{"formula": "PdAs3", "sg": "Im-3", "xc": "GGA-PBEsol", "G-modulus [GPa]": 38, "elastic modulus (E) [GPa]": 101}
{"formula": "Bi2GeO5", "sg": "Cmc21", "case": "(310) surface", "xc": "r²SCAN", "specific surface energy [J m⁻²]": 0.72}
{"formula": "PbHf₁₅O₃₂", "sg": "P1, triclinic", "xc": "HSE", "bandgap calculated with spin–orbit coupling (SOC) [eV]": 3.95}
{"formula": "LiZn₂BS₄", "sg": "Pnma, orthorhombic", "xc": "r²SCAN", "CBM effective mass [mₑ]": 0.58}
{"formula": "CsK₇Si₈", "sg": "Pa-3, cubic", "xc": "r2SCAN+rVV10", "magnetic moment per atom [μ_B/atom]": 0.00}
{"formula": "Ba₂La₈Al₂Sb₂O₃", "sg": "P4/mmm, tetragonal", "xc": "r2SCAN+rVV10", "E_surf for the lowest-energy termination of the most easily formed face [J m⁻²]": 0.44, "electron work function for the energetically most favorable surface orientation and termination [eV]": 1.93}
{"formula": "Ho₂ScHfB₈", "sg": "P6/mmm, hexagonal", "case": "(11-28) facet", "xc": "r²SCAN", "specific surface energy [J m⁻²]": 2.57}
{"formula": "Ga₄As₃P", "sg": "P-43m, cubic", "xc": "r2SCAN+rVV10", "formation energy [eV per atom]": -0.45}